Calculated properties

PtSTe (space group P3m1) / LDA (remark: doubtful: it includes the strain energy of another functional's geometry) / ΔEf: -0.38 eV atom⁻¹
In2AsP (space group #115) / HSE06 (remark: doubtful: it includes the strain energy of another functional's geometry) / energy of mixing ΔE_mix (reference states: InP and InAs, both in space group F-43m): 5.962 meV/atom
Al3Cu (space group #123), neutral Cu vacancy (V_Cu), 32-atom supercell / optB86b-vdW (remark: doubtful) / near-Fermi-level density of states (DOS, window half-width ≈ 0.4 eV): 0.367 states/eV per atom
Al2CS (space group #156), (11-20) slab, 8.6 Å thin film / PBE / electron affinity (EA): 3.34 eV
zirconium carbosulfide MAX phase (space group #194), Cl substitutional on S (Cl_S), 1 in every 8 substituted / revTPSS (remark: doubtful: it includes the strain energy of another functional's geometry) / substitutional energy: 1.32 eV
Ga3In3Se2Te4 (space group #8), ultrathin sheet, 1-layer slab / PBE+D3(BJ) / energy of cleavage: 0.30 J/m^2
GeSiN2O (space group #8) / PBE / atomic volume: 13.1 A^3/atom
TiV2TaO8 (space group Pm) / SCAN / total magnetic moment per atom: 0.25 μB per atom
Pt3Co2Ru2Ge2Si2 (space group #156) / optB86b-vdW (remark: doubtful: it includes the strain energy of another functional's geometry) / ΔEf: -0.18 eV atom⁻¹
hexagonal yttrium disilicide, Ge substitutional on Si (Ge_Si), doped with 25% germanium / AM05 / near-Fermi-level density of states (DOS, window half-width ≈ 0.4 eV): 0.504 states/eV per atom
fluorite-type strontium chloride, S substitutional on Cl (S_Cl), 1 in every 16 substituted / PBEsol / total spin moment per cell: 1 Bohr magnetons / highest spin magnetic moment among all atomic sites: 0.381 Bohr magnetons
SnZrN2Cl2, ultrathin sheet / BLYP / calculated E_gap: 1.32 eV
MgSiN2 (magnesium silicon nitride) (space group #166), (10-10) slab, 6.5 Å thin film / PBEsol / calculated E_gap: 0.00 eV [experimental value: bulk MgSiN2 (Pna21): band gap 5.6 eV (X-ray emission and absorption)]
HfZrO4 (space group Pc), neutral O vacancy (site 1 of 4), 24-atom cell / r2SCAN / average outward movement of the atoms coordinating the defect site: 0.009 Å / maximum host-atom displacement: 0.080 Å
Tl2ZnGeSe4 (space group I-42m), (100) surface, 4.0 Å film / PBEsol / ionization potential: 5.49 eV
Janus SnSSe (space group #156), ultrathin sheet, 1-layer slab / r2SCAN+D3(BJ) (remark: doubtful) / electron affinity (EA): 5.36 eV
LiZnNbO4 (lithium zinc niobate) (space group #91) / PBE0@PBE / calculated maximum bandgap in the neighbourhood of the Fermi energy: 5.669 eV / calculated gap between the highest occupied and lowest unoccupied levels: 5.669 eV
rhombohedral bismuth (space group #166), (11-20) slab, 11.5 Å thin film / LDA (remark: doubtful) / near-Fermi-level density of states (DOS, window half-width ≈ 0.2 eV): 0.126 states/eV per atom
Al3InZn2O8 (space group #8), Cu substitutional on Zn (Cu_Zn) (site 2 of 2), 1 in every 4 substituted / HSE06 / calculated gap between the highest occupied and lowest unoccupied levels: 2.567 eV / total spin moment per cell: 1 Bohr magnetons / highest spin magnetic moment among all atomic sites: 0.766 Bohr magnetons
In3Ni2 (space group #164), neutral B interstitial defect (B_i), supercell of 30 atoms, under indium-rich conditions / PBE / defect formation energy: 2.47 eV
EuB6 (space group Pm-3m), neutral B interstitial, 28-atom cell / PBEsol / maximum host-atom displacement: 0.775 Å
NaCuO2 (space group C2/m), (100) surface, 11.5 Å film / PBE+U (remark: doubtful: it includes the strain energy of another functional's geometry) / E_surf: 0.33 J/m^2
Pt2Si (space group I4/mmm) / PBEsol / length of lattice vector a: 3.930 Å / lattice parameter c: 5.943 Å [experimental value: a = 3.93, c = 5.91 Å (tetragonal)]
GaInPt (space group #216), (110) slab, 8.8 Å thin film / WC / calculated E_gap: 0.00 eV